Computed values

CaNbF6 (space group C2); r²SCAN; T_MF: 1.1 K; Curie-Weiss temperature θ_CW: 1.1 K
tetragonal V2Fe5SiB2 (space group P4/mbm, no. 127); r²SCAN; rigidity modulus: 199 GPa; elastic modulus: 486 GPa; Poisson's ratio (μ): 0.22; volumetric mass density: 7.39 g/cm3; bulk modulus of elasticity: 292 GPa; A_U: 0.02
monoclinic AgBrCl (space group Cm, no. 8); r2SCAN+rVV10; EFG V_zz (Ag): -3.92 ×10²¹ V/m²; asymmetry parameter of the electric field gradient at Ag: 0.30; EFG V_zz (Br): -31.7 ×10²¹ V/m²; asymmetry parameter of the electric field gradient at Br: 0.15; abs(C_Q) for Br: 236 MHz; highest Br NQR frequency: 119 MHz
monoclinic Nb2Co3Pt4 intermetallic (space group C2/m, no. 12); r²SCAN; density of states at the Fermi energy including spin-orbit interaction: 0.46 per eV per atom; cohesion energy calculated with SO coupling: 5.68 eV atom⁻¹